First-principles data

We ran DFT (r2SCAN) on an O atom (bonded to 2 In, 1 Ga and 1 Zn; 2.67 Å from the defect) at interstitial H (charge -1; as H on metal; nearest metals Zn at 1.6 Å, In at 1.9 Å, Zn at 2.6 Å, Ga at 3.0 Å and In at 3.3 Å) in am-InGaZnO4 (remark: not checked against measurements; a learned potential made the glass; usually not the lowest form at this charge; without the cell's charged background, about 0.2 eV higher per unit of positive charge; with the core hole its sign may differ) and found that its initial-state contribution to the O 1s binding energy shift from the average over O atoms in the defect-free film is -0.04 eV and its initial-state chemical shift of the O 1s XPS binding energy from the same atom's defect-free value is -0.37 eV.
When an O atom (bonded to 4 In; 3.73 Å from the defect) at an O vacancy holding one H (charge +1; as H on metal; the missing O was bonded to 1 Ga and 2 Zn; nearest metals Ga at 1.9 Å, Zn at 2.0 Å, Zn at 2.3 Å, In at 3.0 Å and Ga at 3.4 Å) in amorphous In-Ga-Zn oxide (In:Ga:Zn = 5:1:3) is calculated with DFT (r2SCAN) (remark: not checked against measurements; a learned potential made the glass; without the cell's charged background, about 0.2 eV higher per unit of positive charge; with the core hole its sign may differ), the initial-state contribution to the O 1s binding energy shift from the average over O atoms in the defect-free film is 0.29 eV and the initial-state chemical shift of the O 1s XPS binding energy from the same atom's defect-free value is 0.08 eV.